{"formula": "adsorbed CCHCHO on Co(0001)", "xc": "RPBE//rev-vdW-DF2", "remark": "the same calculation in rev-vdW-DF2 missed its lab check", "formation energy taking CH4(g), H2O(g) and H2(g) as reference states [eV]": 4.93}
{"formula": "gas-phase electron-impact dissociative ionization InH2(AsH3) + e⁻ → AsH3⁺ + InH2 + 2e⁻", "xc": "ωB97M-V//ωB97X-D3(BJ)", "remark": "not checked against measurements", "thermochemical onset at 0 K [eV]": 9.94}
{"formula": "bare NiAl (110) substrate", "case": "O atom (bonded to H and C) of intact adsorbed acetic acid, coverage 1.08 × 10¹⁴ cm⁻²", "xc": "r2SCAN ΔSCF on r2SCAN+rVV10 geometries", "remark": "not checked against measurements; at best metastable, as a reacted form is lower", "binding-energy shift ΔE_b of the O 1s photoemission peak after adding the work function of the surface without adsorbates, taking O attached to H and C in gas-phase AcOH as zero [eV]": -1.63, "initial-state part of the O 1s shift (relative to O bonded to H and C in gaseous AcOH, after adding the adsorbate-free surface's work function) [eV]": 1.61, "final-state (screening) part of the O 1s shift (relative to O bonded to H and C in gaseous AcOH, after adding the adsorbate-free surface's work function) [eV]": -3.24}
{"formula": "a-In-Ga-Zn-O (In:Ga:Zn = 10:1:1) containing an H_i defect", "xc": "DD-PBE0", "remark": "a learned potential made the glass; not checked against measurements; some of its traps are shallow in r2SCAN, and may ionise in a larger cell", "site-to-site standard deviation of the energy difference between the OH configuration with two adjacent trapped electrons and the hydride configuration (q = -1) [eV]": 0.36}
{"formula": "the gas-phase oxidative addition IrCl(CO)3 + H2 → IrH2Cl(CO)3", "xc": "ωB97M-V//ωB97X-D3(BJ)", "Eckart tunneling coefficient of the highest-lying transition state at 100 °C": 1, "Eckart tunneling coefficient of the highest-lying transition state at 200 °C": 1, "Eckart tunneling coefficient of the highest-lying transition state at 300 °C": 1, "Eckart tunneling coefficient of the highest-lying transition state at 400 °C": 1}
{"formula": "amorphous indium-gallium oxide (3:1 In:Ga)", "case": "Ga atom (bonded to 4 O at 1.81 to 1.91 Å) (the lower in coupling of 2 such), quenched sample no. 2, free of defects", "xc": "HSE06 on r2SCAN geometries", "remark": "such values missed their lab check; a learned potential made the glass", "NQCC C_Q for Ga-71 [MHz]": 14.0}
{"formula": "bulk NiCl2", "sg": "R-3m", "case": "etch reaction NiCl2(s) + TMEDA(g) → NiCl2(TMEDA)(g) (TMEDA = tetramethylethylenediamine)", "xc": "RPBE//r2SCAN+rVV10", "remark": "only r2SCAN+rVV10 has a lab check's verdict", "overall ΔE per removed atom [eV]": -0.39}
{"formula": "amorphous Si3N4 with 4.3 NH2 and 4.3 NH per nm²", "case": "reaction N-H* + MoCl5 → N-MoCl4* + HCl at a full inhibitor layer of butylamine (bound by BuNH2 → C4H11N*; 1.7 per nm²), less one molecule per cell,, 1.16 nm² cell, gas at 10 Pa", "xc": "transition-state theory on optB88-vdW//r2SCAN+rVV10", "remark": "not checked against measurements; an unconfirmed saddle; its edge-sharing tetrahedra may be unusually reactive; one patch of a glass that a learned potential made; the separated products may be too high; the slab has a lower form; with estimated vibrations", "log10 of the net rate per site in s⁻¹ at 250 °C, ignoring competing reactions": 4.1, "log10 of the net rate per site in s⁻¹ at 400 °C, ignoring competing reactions": 4.1, "log10 of the net rate per site in s⁻¹ at 550 °C, ignoring competing reactions": 4.0}
{"formula": "CH2NH2 adsorbed on Mo/N-terminated β-Mo2N(001)", "xc": "optB88-vdW//rev-vdW-DF2", "remark": "the same calculation in rev-vdW-DF2 missed its lab check; the program warned about an electronic state", "formation energy taking CH4(g), NH3(g) and H2(g) as reference states [eV]": -0.09}
{"formula": "HCl adsorbed on Rh(111)", "xc": "detailed balance with unit sticking on rev-vdW-DF2", "remark": "this method missed its lab check on binding energies", "log10 k_des (s⁻¹) at 200 °C": 10.6, "log10 k_des (s⁻¹) at 300 °C": 11.1, "log10 k_des (s⁻¹) at 400 °C": 11.4}
{"formula": "4H-SiC", "sg": "P63mc, no. 186", "case": "pair made of C-site N and C-site F, 4H polytype, charge -1, spin 1/2, on the hexagonal site of C and the quasi-cubic site of C, about C1 symmetry, nucleus: N with 3 Si at 1.73 to 1.80 Å, part of the defect, 3.96 Å from the atom with the most spin", "xc": "r2SCAN on HSE06 geometries", "remark": "in a test radical the isotropic part was over 25% off the all-electron value", "¹⁴N Fermi contact hyperfine constant [MHz]": 0.08, "axial part b of the ¹⁴N hyperfine interaction (A∥ = a_iso + 2b) [MHz]": 0.11}
{"formula": "gaseous AuCl(PMe3)", "case": "name: chloro(trimethylphosphine)gold", "xc": "binary-encounter-Bethe (BEB) theory on Hartree-Fock orbitals with an ωB97M-V threshold", "remark": "not checked against measurements; Hartree-Fock's electronic state may differ from DFT's", "total ionization cross section at an incident electron energy of 70 eV [Å²]": 20.9, "total ionization cross section at an incident electron energy of 100 eV [Å²]": 20.3, "total ionization cross section at an incident electron energy of 200 eV [Å²]": 16.1, "total ionization cross section at an incident electron energy of 500 eV [Å²]": 9.45, "total ionization cross section at an incident electron energy of 1000 eV [Å²]": 5.73}
{"formula": "low-density a-InGaZnO4 (ρ = 5.24 g/cm³)", "case": "In atom (bonded to 5 O; 2.62 Å from the defect) at an O vacancy holding two H (charge 0; as two H on metals; the missing O was bonded to 2 Ga and 1 Zn; nearest metals Ga at 1.9 Å, Zn at 2.1 Å, Ga at 2.2 Å, In at 3.4 Å and Ga at 3.7 Å)", "xc": "r2SCAN", "remark": "such values missed their lab check, which had only other elements; a learned potential made the glass", "¹¹⁵In quadrupolar coupling constant C_Q [MHz]": -204, "η (EFG)": 0.78}
{"formula": "PbSe", "sg": "Fm-3m", "case": "coherent twin boundary through the anions on (111)", "xc": "HSE06 on r2SCAN geometries", "remark": "not checked against measurements", "fault energy per unit area [mJ/m²]": 113}
{"formula": "5-atom Nb nanocluster on ML h-BN", "case": "lowest-energy structure found, unreacted with the surface", "xc": "r2SCAN+rVV10", "remark": "this method missed its lab check", "per-atom dissociation energy of the supported cluster into isolated adatoms [eV]": 2.91, "energy required to detach a single atom from the cluster onto the bare surface as an isolated adatom [eV]": 3.93, "energy per atom relative to the bulk metal [eV]": 2.92, "mean adsorption energy per atom relative to free atoms (positive = exothermic) [eV]": 3.84, "fragmentation energy into adsorbed clusters of 3 and 2 atoms [eV]": 3.87}
{"formula": "bare Ru(0001)", "case": "reaction Hf(NMe2)4 → C8H23HfN4* + H* (by C-H scission; Hf(NMe2)4 = tetrakis(dimethylamido)hafnium) at a full inhibitor layer of 1,3-dimethylimidazol-2-ylidene (bound by IMe → C5H7N2* + ½ H2; 3.8 per nm²), less one molecule per cell,, 1.57 nm² cell, gas at 10 Pa", "xc": "transition-state theory on optB88-vdW//r2SCAN+rVV10", "remark": "not checked against measurements; assumes that the H is carried off; with estimated vibrations", "log10 of the net rate per site in s⁻¹ at 150 °C, ignoring competing reactions": -8.3, "log10 of the net rate per site in s⁻¹ at 250 °C, ignoring competing reactions": -8.0, "log10 of the net rate per site in s⁻¹ at 350 °C, ignoring competing reactions": -7.8}